Computed values

[hybrid DFT (HSE06)] CdGaAlSnP₄ (No. 82): computed band-gap energy = 1.83 eV
[r2SCAN+rVV10] InSbO3 (C2/c): computed band-gap energy = 2.31 eV
[r2SCAN+U] La₄NiMn₃O₁₂ (No. 2): computed band-gap energy = 0.00 eV
[DFT (r2SCAN)] MnRhBe₂ (No. 225): computed band-gap energy = 0.00 eV